Within PBEsol+DMFT at 600 K with a fixed double counting, paramagnetic, hexagonal GaNi6Ge [#187] (double counting: fixed, kelvin: 600) is found to have a band gap of the paramagnetic state from DMFT of 0.0 eV, a DMFT mass enhancement of 1.6, a coefficient of the T-linear electronic heat capacity per formula unit in DMFT of 19.5 mJ/(mol K²), a largest screened local moment along one axis from paramagnetic DMFT of 0.1 μ_B and a largest single-axis instantaneous local moment from dynamical mean-field theory of 1.00 μ_B.

Within PBEsol+DMFT at 600 K with a fixed double counting, paramagnetic, V2N [Pnnm] (double counting: fixed, kelvin: 600) is found to have a band gap of the paramagnetic state from DMFT of 0.0 eV, a DMFT mass enhancement of 1.3, a coefficient of the T-linear electronic heat capacity per formula unit in DMFT of 5.7 mJ/(mol K²), a largest screened local moment along one axis from paramagnetic DMFT of 0.1 μ_B and a largest single-axis instantaneous local moment from dynamical mean-field theory of 1.80 μ_B.